DFT results

the (11-20) La2 Ni1 O6 Ti1 surface (space group R-3, #148) (5.6 Å thin film) was studied in HISS (remark: not the ground state), where its CBM depth below vacuum equals 1.7 eV.